Crystal; System; Theory; Remark; Bader effective charge of hafnium in the ground state [e]; Bader charge of Hf with the core hole (hole charge included) [e]; Initial-state ΔBE(Hf 4f7/2) range across like atoms (max − min) [eV]
bare, unpassivated (-111) surface of the monoclinic polymorph of HfO2; "surface Hf atom (bonded to 6 O, and to F of the adsorbate; 1.3 Å below the adsorbate-free surface's top heavy atom; one of 2 alike) beside intact adsorbed WF6, 0.76 nm⁻² coverage"; r²SCAN on r²SCAN+rVV10 geometries; at best metastable, as a reacted form is lower; 2.68; 2.83; 0.17